Simulation summary

Calculations on an I atom (no bond to the surface; accepting 2 H bonds from N) of reacted SiH2I2 (split into H2ISi (on N) and I (with no bond to the surface)) on (NH₂ + H)/Si(100)-(2×1) (one pair per dimer, all NH₂ on one side of the row) (adsorption density 0.85 nm⁻²) with r2SCAN+rVV10 (remark: other products may be lower) yield a length of the shortest hydrogen bond accepted from N (H to acceptor) of 2.43 angstrom and a vertical distance above the highest heavy atom of the adsorbate-free surface of 0.6 angstrom.